First-principles data

r2SCAN gives cubic MgLa3O (Pm-3m, cubic) an atomic volume of 26.9 Å³ per atom.
r2SCAN gives cubic LiLuNiPb (F-43m, cubic) (biaxially strained by +0.5% in the (001) plane) an atomic volume of 17.4 Å³ per atom.
LDA gives Rh3Ni (R-3m) an atomic volume of 12.6 Å³ per atom.
WC predicts that rhombohedral CaTcF6 (R-3, rhombohedral) has an atomic volume of 17.8 Å³ per atom.
r2SCAN predicts that VFe5S8 (Pm) (-0.8% biaxial strain in the (001) plane) has an atomic volume of 15.4 Å³ per atom.
HSE06 predicts that rhombohedral ordered AlAs0.375Sb0.625 (R3m, rhombohedral) has an atomic volume of 26.9 Å³ per atom.
r2SCAN predicts that orthorhombic ordered Ba0.25Ca0.75O (Cmmm, orthorhombic) (at p = 4.5 GPa) has an atomic volume of 15.1 Å³ per atom.
PBEsol predicts that ZnBe2S2Se (C222) has an atomic volume of 15.3 Å³ per atom.
MACE-MPA-0 (machine-learned potential) predicts that tetragonal Ti2MnIr2CoAl2 (P-4m2, tetragonal) has an atomic volume of 13.7 Å³ per atom.
rVV10 gives CSe2 (P42/mnm) an atomic volume of 29.1 Å³ per atom.
HSE06+D3 predicts that triclinic C6H12Se2 (P-1, triclinic) has an atomic volume of 10.8 Å³ per atom.
M06-SX predicts that trigonal Ga2AlAs2P (P3m1, trigonal) has an atomic volume of 21.7 Å³ per atom.